Simulation summary

## orthorhombic CuBeBr3 (#53), point defect Se_Br
r2SCAN+rVV10 results
room-temperature width of the acceptor's emission band: 0.28 eV
defect's Huang-Rhys factor: 3.7

## orthorhombic Cu2ZnSiS4 (#62), point defect P_S
r2SCAN+rVV10 results
room-temperature width of the acceptor's emission band: 0.15 eV

## ZnPtV2O8 (C2/m), N on O's site
r2SCAN results
room-temperature width of the acceptor's emission band: 0.51 eV
defect's Huang-Rhys factor: 5.5